DFT results

LaScCu₂O₂Te₂ (P4mm, no. 99)
functional: HSE06 hybrid DFT
remark: doubtful: the cell is unstable against strain in DFT
C11: 152.3 GPa
C12: 44.70 GPa
C13: 49.94 GPa
C33: 104.4 GPa
C44: -46.40 GPa

Au₆InSn (Fm3̄m, no. 225)
functional: PET-OMat-S (machine-learned potential)
C11: 99.39 GPa
C12: 89.75 GPa
C44: -8.16 GPa

Pb₄SSeTe₂ (R3m, no. 160)
functional: MACE-MPA-0 (machine-learned potential)
C11: 36.66 GPa
C12: 39.37 GPa
C13: 4.81 GPa
C33: 15.91 GPa
C44: 6.01 GPa

PtRh4Ti5 (P4/mmm)
functional: HSE06 hybrid DFT
remark: doubtful: the cell is unstable against strain in DFT
C11: 220.4 GPa
C12: 255.2 GPa
C13: 151.1 GPa
C33: 338.6 GPa
C44: 62.14 GPa

SrLaPdIn (F4̄3m, no. 216)
functional: PET-MAD-S 1.6 (machine-learned potential)
C11: 56.99 GPa
C12: 42.81 GPa
C44: -8.90 GPa

Ti₃Mo₂Cu (P4/mmm, no. 123)
functional: PET-OMat-S (machine-learned potential)
C11: 200.3 GPa
C12: 132.3 GPa
C13: 103.8 GPa
C33: 209.8 GPa
C44: -0.13 GPa

CoAuP (P4/nmm, no. 129)
functional: GGA-PBEsol
remark: doubtful: the cell is unstable against strain in DFT
C11: 5.91 GPa
C12: 321.2 GPa
C13: 161.5 GPa
C33: 255.5 GPa
C44: -67.37 GPa

Rb2LiIrBr6 (P-3m1)
functional: PET-OMat-S (machine-learned potential)
C11: 19.11 GPa
C12: 5.43 GPa
C13: 0.79 GPa
C33: 18.93 GPa
C44: 0.47 GPa

Mg₂Sc₂Pt₄B (I4/mmm, no. 139)
functional: GGA-PBEsol
remark: doubtful: the cell is unstable against strain in DFT
C11: 127.9 GPa
C12: 158.8 GPa
C13: 103.5 GPa
C33: 201.8 GPa
C44: 22.44 GPa

LaNiAl₃ (I4̄m2, no. 119)
functional: SevenNet-l3i5 (machine-learned potential)
remark: doubtful: the cell is unstable against strain in DFT
C11: 118.1 GPa
C12: 58.66 GPa
C13: 72.10 GPa
C33: 112.5 GPa
C44: -0.94 GPa

Ba₂OsBiO₆ (R3̄, no. 148)
functional: SevenNet-l3i5+D3(BJ) (machine-learned potential)
remark: not the ground state
C11: 154.1 GPa
C12: 160.5 GPa
C13: 103.5 GPa
C33: 164.1 GPa
C44: 8.43 GPa

Pt₂AgGa (I4/mmm, no. 139)
functional: PET-OMat-S (machine-learned potential)
remark: doubtful: the cell is unstable against strain in DFT
C11: 167.3 GPa
C12: 193.1 GPa
C13: 145.2 GPa
C33: 205.2 GPa
C44: 44.59 GPa

Au2CuIn2Sn (R3m)
functional: PET-MAD-S 1.6 (machine-learned potential)
C11: 93.65 GPa
C12: 67.30 GPa
C13: 64.69 GPa
C33: 108.4 GPa
C44: 0.80 GPa

NiRh₂Al₃ (P3̄m1, no. 164)
functional: GGA-PBEsol
remark: doubtful: the cell is unstable against strain in DFT
C11: 304.6 GPa
C12: 161.8 GPa
C13: 120.4 GPa
C33: 353.8 GPa
C44: 20.32 GPa

Ba2AuSi (R3m)
functional: PET-OMAD-S (machine-learned potential)
C11: 55.63 GPa
C12: 5.41 GPa
C13: 0.41 GPa
C33: -0.08 GPa
C44: -0.02 GPa

Ca₂SrI₆ (P6̄2m, no. 189)
functional: MACE-MPA-0+D3(BJ) (machine-learned potential)
remark: doubtful: the cell is unstable against strain in DFT
C11: 5.43 GPa
C12: 68.92 GPa
C13: 22.16 GPa
C33: 30.35 GPa
C44: 15.12 GPa

IrCu2Al (I4/mmm)
functional: MACE-MPA-0 (machine-learned potential)
C11: 174.7 GPa
C12: 206.6 GPa
C13: 129.2 GPa
C33: 163.1 GPa
C44: 61.38 GPa

HfTaGa (P4/nmm, no. 129)
functional: SevenNet-l3i5 (machine-learned potential)
remark: doubtful: the cell is unstable against strain in DFT
C11: 118.0 GPa
C12: 122.9 GPa
C13: 96.76 GPa
C33: 278.9 GPa
C44: 48.22 GPa

Pt₂LiB (P3̄m1, no. 164)
functional: GGA-PBEsol
remark: doubtful: the cell is unstable against strain in DFT
C11: 77.48 GPa
C12: 117.8 GPa
C13: 74.08 GPa
C33: 143.9 GPa
C44: 27.89 GPa

K2AgPO4 (I-42m)
functional: GGA-PBEsol
remark: doubtful: the cell is unstable against strain in DFT
C11: 65.98 GPa
C12: 48.90 GPa
C13: 40.32 GPa
C33: 111.2 GPa
C44: -9.37 GPa

Sr₂BiBr₂ (I4/mmm, no. 139)
functional: GGA-PBEsol
C11: 33.21 GPa
C12: 35.87 GPa
C13: 11.33 GPa
C33: 48.03 GPa
C44: -1.88 GPa

NaAuF₆ (R3̄, no. 148)
functional: SevenNet-0+D3(BJ) (machine-learned potential)
C11: 9.64 GPa
C12: 25.46 GPa
C13: 20.35 GPa
C33: 38.96 GPa
C44: -14.05 GPa

NbAuPd (Cmme)
functional: SevenNet-0 (machine-learned potential)
C11: 155.2 GPa
C12: 165.3 GPa
C13: 170.3 GPa
C33: 182.4 GPa
C44: 47.70 GPa

Zr7In (Fm-3m)
functional: PET-MAD-S 1.6 (machine-learned potential)
C11: 72.12 GPa
C12: 74.35 GPa
C44: 38.49 GPa

CuPdNi₂Ge₂ (P4mm, no. 99)
functional: GGA-PBEsol
remark: doubtful: the cell is unstable against strain in DFT
C11: 192.2 GPa
C12: 146.6 GPa
C13: 135.0 GPa
C33: 278.8 GPa
C44: -87.11 GPa

Cr₆N (P3̄1m, no. 162)
functional: PET-MAD-S 1.6 (machine-learned potential)
C11: -23.82 GPa
C12: 622.2 GPa
C13: 170.7 GPa
C33: 349.4 GPa
C44: -190.9 GPa

Ni₂STe (P4̄m2, no. 115)
functional: GGA-PBEsol
remark: doubtful: the cell is unstable against strain in DFT
C11: 200.9 GPa
C12: 70.04 GPa
C13: 84.35 GPa
C33: 97.56 GPa
C44: -100.2 GPa

Y₂AsO₂ (I4/mmm, no. 139)
functional: MACE-MPA-0 (machine-learned potential)
C11: 127.2 GPa
C12: 76.28 GPa
C13: 34.21 GPa
C33: 79.45 GPa
C44: -8.35 GPa

ZnAu2Sn (Fm-3m)
functional: HSE06 hybrid DFT
remark: doubtful: the cell is unstable against strain in DFT
C11: 77.99 GPa
C12: 92.03 GPa
C44: -35.02 GPa

PbSiP₂ (I4̄2d, no. 122)
functional: PET-OMAD-S (machine-learned potential)
remark: doubtful: the cell is unstable against strain in DFT
C11: 117.5 GPa
C12: 64.28 GPa
C13: 44.27 GPa
C33: 43.26 GPa
C44: 18.18 GPa

InB₃P₃As (P3m1, no. 156)
functional: GGA-PBEsol
remark: doubtful: the cell is unstable against strain in DFT
C11: 227.3 GPa
C12: 60.09 GPa
C13: 18.05 GPa
C33: 55.55 GPa
C44: -30.15 GPa

Ba₂Au (P3̄m1, no. 164)
functional: PET-OMat-S (machine-learned potential)
C11: 22.74 GPa
C12: 4.35 GPa
C13: -0.89 GPa
C33: -0.12 GPa
C44: 0.06 GPa